| crystal | space group | system | functional | remark | result |
|---|---|---|---|---|---|
| an O vacancy in amorphous In2O3 (in cells of 150 atoms) | - | mean over sites | HSE | a learned potential made the glass; not checked against measurements; the RPA puts such levels lower in energy; leaves out sites that trap nothing, so probably too deep for the whole film; some of its traps are shallow in r2SCAN, and may ionise in a larger cell | (2+/0) thermodynamic transition level below the conduction band edge -0.99 eV; CTL (+2/0) depth from the CBM, including any downhill hop at each charge -1.11 eV |
| bare Co(0001) | - | band of the antisymmetric deformation of CH3 bonded to C (2 modes per cell) at the reacting site after the step EtSH → SEt* + H* (EtSH dissociates at a bond to H), 0.8 nm² cell | GGA-PBEsol | not checked against measurements; the product may have lower forms | IR intensity per cell with the field normal to the surface 3.8 km/mol |
| VSi2 | P6222 | interstitial C next to a vacancy of V, in a hole beside the vacant site | LAK + defect scattering theory | not checked against measurements; only the initial slope, as a whole at.% may add far less | Δρ0,avg/c in the dilute limit 94.1 μΩ cm per at.% |
| clean Cu(111) | - | C atom (bonded to 3 H and Si; one of 3 alike) of intact adsorbed SiMe3(OH), θ = 1.14 nm⁻² | PBEsol ΔSCF on r²SCAN+rVV10 geometries | not checked against measurements; the hole is probably overscreened in this small cell | core-level C 1s binding-energy shift (relative to C bonded to 3 H and Si in gaseous SiMe3(OH), after adding the adsorbate-free surface's work function) -0.80 eV |
| clean Mo(110) | - | surface Mo atom (bonded to 10 Mo, and to C of the adsorbate; level with the adsorbate-free surface's top heavy atom; one of 2 alike) beside intact adsorbed NiCp2, θ = 0.89 nm⁻² | r²SCAN ΔSCF on r²SCAN+rVV10 geometries | its lab check passed, but had no case like this; partly dissociated, with a bond stretched by over 18%; at best metastable, as a reacted form is lower | binding energy of the Mo 3d5/2 photoemission line (zero at the Fermi level, calibrated using one measured line) 227.71 eV; Mo 3d5/2 binding energy shift relative to the substrate peak -0.18 eV; Mo 3d5/2 BE shift from the substrate line (initial-state part only) -0.10 eV; ΔBE_final(Mo 3d5/2) vs. substrate peak -0.08 eV |
| subsurface interstitial F under the Si-terminated Mo3Si(110) surface | - | the most weakly bound atom of an adsorbed layer of 4.4 F atoms/nm² (3 per cell), with the others left on the surface, most stable site 2.15 to 4.3 Å deep | BEEF-vdW on rescaled rev-vdW-DF2 geometries | the same calculation in rev-vdW-DF2 missed its lab check on pure metals | energy relative to the adsorbed state F* 5.43 eV |
| ZrSiO4 | I41/amd | Cu on Zr's site | r²SCAN with HSE06 band edges | such peaks were too low in GaN; this method missed its lab check on levels | peak photon energy emitted if electron capture by the -1 charge state is radiative 3.42 eV |
| wet chemical oxidation of the Si-Si bond of Si(SiH3)(OH)2-SiH3 (Si cluster model) with aqueous H2O2 | - | stepwise oxidation mechanism, 4 additional explicit waters, etchant concentration 1 mol/L | PBE0-D3(BJ)/SMD//B3LYP-D4 | this method missed its lab check | activation free energy at 25 °C (largest rise from the reactants or any earlier minimum) 75.5 kJ/mol; log10(k_Eyring/s⁻¹) per bond at 25 °C with 1 mol/L etchant -0.4 |